Simulation summary

formula	symmetry	case	theory	result
In₄NP₂As	No. 25	-	r2SCAN+D4	calculated band gap 0.00 eV
AlBNP	No. 12	same cell size and shape as GaBNP	rev-vdW-DF2	electron band mass 0.47 mₑ